Calculations on the (101) surface of tetragonal tantalum niobium germanide (TaNb₂Ge₂) (space group P4/mbm) (thickness t = 9.4 Å) with BEEF-vdW yield a work function of 4.2 eV. Calculations on the (10-10) surface of hexagonal Zr-Ni-Cu-Al compound Zr₃NiCu₂Al₃ (space group P-62m) (thickness t = 5.6 Å) with DFT-PBEsol yield a work function of 3.5 eV. With HISS, we obtain for the (100) surface of NbW2 (space group Cmmm) (9.5 Å film) a work function of 4.1 eV. Calculations on the (100) surface of BaZnBiSb (space group I4/mmm) (9.1 Å film) with DFT-PBEsol yield a work function of 3.6 eV. Calculations on the (0001) surface of Cu3In (space group P63/mmc) (8.6 Å film) with DFT-PBEsol yield a work function of 4.6 eV. With vdW-DF2, we obtain for the (100) surface of Ru2Ir3Co2 (space group C2/m) (4.3 Å film) a work function of 4.7 eV. Calculations on the (001) surface of ZrIr2 (space group I41/amd) (18.5 Å film) with DFT-r2SCAN yield a work function of 4.7 eV. Calculations on a (001)-oriented slab of molybdenum nickel boride (MoNiB₂) (film thickness ~13 Å, plane indexed on the ordered lattice) with rev-vdW-DF2 yield a work function of 4.9 eV. With DFT-HSE06, we obtain for the (110) surface of RuPdZnGa (space group F-43m) (4.2 Å film) a work function of 4.6 eV. Calculations on the (100) surface of orthorhombic barium cobalt silicide (BaCoSi₂) (space group Pmmn) (thickness t = 5.8 Å) with DFT (LDA) yield a work function of 2.9 eV. Calculations on a (001)-oriented slab of Ta-Nb compound TaNb₂ (slab thickness of about 10 Å) with DFT-r2SCAN yield a work function of 3.7 eV. With rVV10, we obtain for the (110) surface of tetragonal Mg-Rh compound Mg₂Rh (space group I4/mmm) (thickness t = 4.5 Å) a work function of 4.1 eV. Calculations on the (11-20) surface of rhombohedral potassium terbium sulfide (KTbS₂) (space group R-3m) (thickness t = 8.0 Å) with DFT-PBEsol (remark: doubtful: the run may have ended in a false, metastable or unconverged electronic or spin state) yield a work function of 3.5 eV. Calculations on a neutral vacancy on the Te sublattice (V_Te) (next to 3 Hf) in a sheet of hafnium titanium telluride (Hf₂TiTe₆) (simulation box of 27 atoms) with DFT-r2SCAN yield a work function of 4.7 eV. Calculations on a (110)-oriented slab of cobalt zinc silicide (Co₂ZnSi) (film thickness ~11 Å, plane indexed on the ordered lattice) with rev-vdW-DF2 yield a work function of 5.0 eV. Calculations on the (100) surface of orthorhombic Cr-Co compound Cr₅Co (space group Cmmm) (thickness t = 4.0 Å) with DFT-PBEsol (remark: doubtful) yield a work function of 4.9 eV. Calculations on the (100) surface of orthorhombic hafnium tantalum molybdenum silicide (Hf₂TaMoSi₂) (space group Pmn2₁) (thickness t = 3.5 Å) with DFT (LDA) yield a work function of 4.1 eV. Calculations on the (10-10) surface of rhombohedral barium rhodium antimonide (BaRh₂Sb) (space group R-3m) (thickness t = 7.8 Å) with DFT-PBEsol yield a work function of 3.2 eV. With DFT-r2SCAN, we obtain for the (110) surface of tetragonal Ir-Rh compound IrRh₄ (space group I4/m) (thickness t = 12.7 Å) a work function of 4.6 eV. Calculations on the (111) surface of cubic Ir-Rh compound IrRh₃ (space group Pm-3m) (thickness t = 8.8 Å) with optB88-vdW yield a work function of 5.4 eV. With r2SCAN+rVV10, we obtain for the (100) surface of monoclinic Hf-Co-Sn compound Hf₂CoSn (space group P2₁/m) (thickness t = 5.4 Å) a work function of 4.3 eV. Calculations on a (11-20) film of NaTiS2 (about 10 Å thick, with Ag for the outermost Na) with DFT-HSE06 yield a work function of 4.4 eV. Calculations on a (100)-oriented slab of lanthanum tantalum germanide (LaTaGe) (film thickness ~8 Å, plane indexed on the ordered lattice, Ce replacing the outermost La atoms) with DFT-r2SCAN yield a work function of 3.5 eV. Calculations on the (11-20) surface of hexagonal hafnium gold zinc nitride (Hf₄AuZnN₂) (space group P-6m2) (thickness t = 6.4 Å) with DFT-HSE06 yield a work function of 3.3 eV.